Computed values

| Formula | Symmetry | Method | Remark | Result |
|---|---|---|---|---|
| hexagonal tungsten monocarbide | - | optB88-vdW//rev-vdW-DF2 | not checked against measurements | enthalpy of formation at 298 K (harmonic approximation) -0.212 eV atom⁻¹ |
| AlB2-type vanadium diboride | P6/mmm, no. 191 | RPBE//rev-vdW-DF2 | not checked against measurements | enthalpy of formation at 298 K (harmonic approximation) -0.728 eV atom⁻¹ |
| MoCl2 (molybdenum dichloride) | Cmce, no. 64 | RPBE//rev-vdW-DF2 | not checked against measurements | heat of formation at 298 K from solid molybdenum and Cl2 gas at 1 bar, with harmonic phonons -0.886 eV atom⁻¹ |
| VF3 (vanadium trifluoride) | R-3c, no. 167 | RPBE//rev-vdW-DF2 | not checked against measurements; open d shells are described poorly without a U | heat of formation at 298 K from solid vanadium and F2 gas at 1 bar, with harmonic phonons -2.766 eV atom⁻¹ |
| MoOCl4 (molybdenum oxide tetrachloride) | P-1, no. 2 | optB88-vdW//rev-vdW-DF2 | not checked against measurements; has imaginary modes | formation enthalpy at 298 K in the harmonic approximation, referenced to solid Mo, O2 gas at 1 bar and Cl2 gas at 1 bar -1.296 eV atom⁻¹ |
| Co5B16 | Pmma, no. 51 | optB88-vdW//rev-vdW-DF2 | not checked against measurements | enthalpy of formation at 298 K (harmonic approximation) -0.143 eV atom⁻¹ |
| Ta3Br7 | Cmce | RPBE//rev-vdW-DF2 | not checked against measurements | heat of formation at 298 K from solid tantalum and Br2 gas at 1 bar, with harmonic phonons -0.826 eV atom⁻¹ |
| Mn5Si3-type Zr5Si3 | P63/mcm | optB88-vdW//rev-vdW-DF2 | - | enthalpy of formation at 298 K (harmonic approximation) -0.774 eV atom⁻¹ |
| β-palladous chloride | - | optB88-vdW//rev-vdW-DF2 | not checked against measurements; counts from a falsely ferromagnetic state of an element; has imaginary modes | heat of formation at 298 K from solid palladium and Cl2 gas at 1 bar, with harmonic phonons -0.653 eV atom⁻¹ |
| beta-brass (CuZn) | Pm-3m, no. 221 | rev-vdW-DF2 | not checked against measurements; has imaginary modes | enthalpy of formation at 298 K (harmonic approximation) -0.088 eV atom⁻¹ |
| monoclinic molybdenum(IV) oxide | P2_1/c, no. 14 | rev-vdW-DF2 | not checked against measurements | heat of formation at 298 K from solid molybdenum and O2 gas at 1 bar, with harmonic phonons -2.079 eV atom⁻¹ |
| Pd9Si2 | Pnma, no. 62 | optB88-vdW//rev-vdW-DF2 | counts from a falsely ferromagnetic state of an element | enthalpy of formation at 298 K (harmonic approximation) -0.404 eV atom⁻¹ |
| Cu9Al4 | P-43m, no. 215 | r2SCAN+rVV10//rev-vdW-DF2 | - | enthalpy of formation at 298 K (harmonic approximation) -0.228 eV atom⁻¹ |
| α-Al2O3 | R-3c | optB88-vdW//rev-vdW-DF2 | not checked against measurements | heat of formation at 298 K from solid aluminum and O2 gas at 1 bar, with harmonic phonons -3.313 eV atom⁻¹ |
| Nb2P5 | Pnma | rev-vdW-DF2 | not checked against measurements | harmonic formation enthalpy at 298 K relative to solid Nb and black P -0.621 eV atom⁻¹ |
| Hf3P2 | Pnma, no. 62 | optB88-vdW//rev-vdW-DF2 | not checked against measurements | harmonic formation enthalpy at 298 K relative to solid Hf and black P -1.149 eV atom⁻¹ |
| WI2 | Cmce | r2SCAN+rVV10//rev-vdW-DF2 | not checked against measurements | heat of formation at 298 K from solid tungsten and I2 gas at 1 bar, with harmonic phonons -0.476 eV atom⁻¹ |
| TaO2 (tantalum(IV) oxide) | I4_1/a, no. 88 | RPBE//rev-vdW-DF2 | not checked against measurements | heat of formation at 298 K from solid tantalum and O2 gas at 1 bar, with harmonic phonons -2.379 eV atom⁻¹ |
| Pt2B | P6_3/mmc, no. 194 | rev-vdW-DF2 | not checked against measurements | enthalpy of formation at 298 K (harmonic approximation) -0.180 eV atom⁻¹ |
| TiP2 (titanium diphosphide) | Pnma, no. 62 | RPBE//rev-vdW-DF2 | not checked against measurements | harmonic formation enthalpy at 298 K relative to solid Ti and black P -0.811 eV atom⁻¹ |
| CdI2-type VI2 | P-3m1 | RPBE//rev-vdW-DF2 | not checked against measurements; open d shells are described poorly without a U | heat of formation at 298 K from solid vanadium and I2 gas at 1 bar, with harmonic phonons -0.507 eV atom⁻¹ |
| Co2Zn11 | I-43m | optB88-vdW//rev-vdW-DF2 | not checked against measurements | enthalpy of formation at 298 K (harmonic approximation) -0.078 eV atom⁻¹ |
| α-Ta5Si3 | I4/mcm | optB88-vdW//rev-vdW-DF2 | - | enthalpy of formation at 298 K (harmonic approximation) -0.515 eV atom⁻¹ |
| Zr3Al | Pm-3m, no. 221 | optB88-vdW//rev-vdW-DF2 | - | enthalpy of formation at 298 K (harmonic approximation) -0.310 eV atom⁻¹ |